r2SCAN-D4//ωB97X-D3(BJ) gives the NH2⁺ + In(NH2) + 2e⁻ fragmentation channel of gas-phase In(NH2)2 under electron impact (remark: not checked against measurements) a thermochemical threshold at 0 K of 12.33 eV.
r2SCAN-D4//ωB97X-D3(BJ) gives the gas-phase dissociative electron attachment e⁻ + Ti(SiMe3)Cl3 → TiCl3 + SiMe3⁻ (remark: not checked against measurements) a thermochemical threshold at 0 K of 1.20 eV.
r2SCAN-D4//ωB97X-D3(BJ) gives the gas-phase dissociative ionization e⁻ + V(O)Me3 → V(O)Me2 + CH3⁺ + 2 e⁻ (remark: not checked against measurements) a thermochemical threshold at 0 K of 12.65 eV.
B2GP-PLYP-D3(BJ)//ωB97X-D3(BJ) predicts that the gas-phase dissociative electron attachment e⁻ + Se2 → Se⁻ + Se (parent molecule: diselenium) (remark: not checked against measurements) has a thermochemical threshold at 0 K of 1.40 eV.
CCSD(T)//ωB97X-D3(BJ) predicts that the electron-induced dipolar dissociation of gaseous IrH2 into H⁻ and IrH⁺ (remark: not checked against measurements) has a thermochemical threshold at 0 K of 11.12 eV.
PBE0-D3(BJ)//ωB97X-D3(BJ) gives the production of OH⁻ plus SnO(OH) by dissociative attachment of a free electron to vapor-phase SnO(OH)2 (remark: not checked against measurements) a thermochemical threshold at 0 K of 1.20 eV.
B2GP-PLYP-D3(BJ)//ωB97X-D3(BJ) gives the gas-phase dissociative electron attachment e⁻ + GeOF → GeO⁻ + F (remark: not checked against measurements) a thermochemical threshold at 0 K of 2.11 eV.
r2SCAN-D4//ωB97X-D3(BJ) gives the gas-phase dissociative ionization e⁻ + RhCp(C2H4)(CO) → RhCp(CO)⁺ + C2H4 + 2 e⁻ (remark: not checked against measurements) a thermochemical threshold at 0 K of 8.98 eV.